Calculated properties

gas-phase dissociative electron attachment e⁻ + Ti(NMe2) → Ti + NMe2⁻
functional: ωB97M-V//ωB97X-D3(BJ)
remark: not checked against measurements; a ground state's spin is unsure
thermodynamic threshold (T = 0 K): 2.22 eV